Q: What does r²SCAN+rVV10 give for the etch step (*Si)3Si(NH2) + H2O(g) → (*Si)2Si(NH2)(OH) + *SiH (H2O breaking the Si-Si back bond) on Si(111), with one H on each top Si atom (1.15 nm² cell) (remark: this method missed its lab check on barriers)?
A: The activation barrier relative to the adsorbed reactants is 1.91 eV, the transition state energy E_TS referenced to the free reactants is 1.63 eV and the E_a (reverse) is 1.65 eV.

Task: estimate the HSE06-D3(BJ)//r²SCAN+rVV10 result for the reaction OH* + MeSH → SMe* + H2O (MeSH = methanethiol) on methylated a-SiO2 (SiOCH model) with 2.8 Si-CH3 and 1.4 OH per nm² (1.45 nm² of surface per supercell) (remark: r2SCAN+rVV10 missed its lab check on barriers; one patch of a glass that a learned potential made; the slab may have a lower form).
Answer: activation energy from the adsorbed state 1.66 eV and ΔE_TS (vs. separated reactants) 1.03 eV